First-principles data

Calculations on Pb₃Ti₂O₅F₄ [I4/mmm] (external pressure of 16 GPa) with PBEsol yield a hole mass (harmonic mean over directions) of 0.754 m_e.
With PBEsol, we obtain for LiMgFeO₃ [Imm2] (ε = +1.5% along [001], all other strain components zero) (remark: doubtful: it relaxed to a cell whose proportions differ from the given one's by over 8%) a hole mass (harmonic mean over directions) of 1.547 m_e, a largest spin moment on one atom of 3.812 μB, an energy relative to the unstrained cell of 1.228 meV/atom and a uniaxial stress, positive in tension of 3.409 GPa.
Calculations on carbon dioxide [P4₂/mnm] (external pressure of 2 GPa) with r2SCAN+D3(BJ) (remark: doubtful: two programs disagree under rVV10) yield a hole mass (harmonic mean over directions) of 2.469 m_e.
With LDA, we obtain for C₂₈H₂₂O₂S₄ [P2₁/c] (external pressure of 0.5 GPa) a hole mass (harmonic mean over directions) of 1.389 m_e.
With PBEsol, we obtain for CaGaAsO [P6₃mc] (+0.75% [0001]/[1-100] shear strain) a hole mass (harmonic mean over directions) of 0.210 m_e, an energy relative to the unstrained cell of 0.100 meV/atom and a shear stress of 0.230 GPa.
With r2SCAN, we obtain for NaCu₂VS₄ [P-42m] (in the NaCu₂VSe₄ lattice) (remark: doubtful) a hole mass (harmonic mean over directions) of 0.890 m_e.
With PBEsol+D3, we obtain for davemaoite (calcium metasilicate) [Pm-3m] a hole mass (harmonic mean over directions) of 0.849 m_e.
With r2SCAN, we obtain for K₂PdSe₂ [Cmc2₁] (remark: doubtful) a hole mass (harmonic mean over directions) of 1.608 m_e.
Calculations on triclinic tetrathiafulvalene (C₆H₄S₄) (external pressure of 3 GPa) with SCAN yield a hole mass (harmonic mean over directions) of 1.848 m_e.
With r2SCAN, we obtain for NaLiInSbS₄ [P2/m] a hole mass (harmonic mean over directions) of 0.609 m_e.
With LMBJ, we obtain for Cs₂PdO₂ [Immm] a hole mass (harmonic mean over directions) of 1.733 m_e.
With r2SCAN, we obtain for Mg2Sn3ZnO6 [Pm] (remark: doubtful) a hole mass (harmonic mean over directions) of 2.396 m_e.